| Compound | System | Functional | Closest bonding distance of adsorbate N to surface Al [Å] |
|---|---|---|---|
| N2H4 adsorbed on bare NiAl(110) | coverage 1.08 per nm², intact | vdW-DF2 | 2.13 |